At the DFT (r2SCAN) level, CaAu2Al4Si (P4/nmm) shows a bulk modulus of 100 GPa.
At the DFT (r2SCAN) level, Cu3InSe4 (I-42m) shows a bulk modulus of 69 GPa.
At the DFT (r2SCAN) level, MgCuAgAu (F-43m) shows a bulk modulus of 109 GPa.
At the DFT (r2SCAN) level, Nb3Rh2Ir (P4/mmm) shows a bulk modulus of 249 GPa.
At the DFT (r2SCAN) level, PdSe (P42/mbc) shows a bulk modulus of 104 GPa.
According to DFT (r2SCAN), V5RhGa2 (P-4m2) has a bulk modulus of 199 GPa.
At the DFT (r2SCAN) level, Sc5Co4Ir (P4/mmm) shows a bulk modulus of 114 GPa.
According to DFT (r2SCAN), Fr2RaNb2O7 (C2/m) has a bulk modulus of 39 GPa.
At the DFT (r2SCAN) level, ZrFe4Ni (F-43m) shows a bulk modulus of 158 GPa.
At the r²SCAN+rVV10 level, BaSrMgAs2 (Cmc21) shows a bulk modulus of 39 GPa.
At the r²SCAN+rVV10 level, NaLi2TaSe4 (P-42m) shows a bulk modulus of 10 GPa.
According to DFT (r2SCAN), MgHfIrGa (F-43m) has a bulk modulus of 144 GPa.
At the DFT (r2SCAN) level, Ca2ZrRuO6 (P21/c) shows a bulk modulus of 176 GPa.
At the DFT (r2SCAN) level, NaH2PO4 (P21/c) shows a bulk modulus of 36 GPa.
According to DFT (r2SCAN), SrNiAl3 (Pnma) has a bulk modulus of 71 GPa.
At the DFT (r2SCAN) level, Ca2PdF6 (Cmce) shows a bulk modulus of 86 GPa.
According to r²SCAN+rVV10, BiAlO3 (R-3) has a bulk modulus of 50 GPa.
According to DFT (r2SCAN), PrBS3 (Pna21) has a bulk modulus of 59 GPa.
At the r²SCAN+rVV10 level, GeN4H10F6 (P21/c) shows a bulk modulus of 30 GPa.
At the r²SCAN+rVV10 level, Ru(CO)6(BF4)2 (I4/m) shows a bulk modulus of 18 GPa.
According to DFT (r2SCAN), CsNb4Cl11 (Pmma) has a bulk modulus of 22 GPa.
At the DFT (r2SCAN) level, ZnGa2TeO6 (C2/c) shows a bulk modulus of 110 GPa.
At the DFT (r2SCAN) level, Nb10Ga6C (P-31m) shows a bulk modulus of 181 GPa.
At the DFT (r2SCAN) level, WMn4Ir (F-43m) shows a bulk modulus of 193 GPa.